DFT results

| formula | symmetry | method | computed bandgap [eV] |
|---|---|---|---|
| Ir3TiO8 | R-3 | HSE | 0.00 |
| PdNiMo2Ti8 | I4/mmm | GGA-PBEsol | 0.00 |